When gaseous CCl2Br2 (name: dibromodichloromethane) is calculated with ωB97M-V//ωB97X-D3(BJ), the Br-centred 4p character of the orbital holding the additional electron in the structurally relaxed anion is 56 %, the C-centred 2p character of the orbital holding the additional electron in the structurally relaxed anion is 20 %, the C-centred 2s character of the orbital holding the additional electron in the structurally relaxed anion is 10 % and the Cl-centred 3p character of the orbital holding the additional electron in the structurally relaxed anion is 9 %.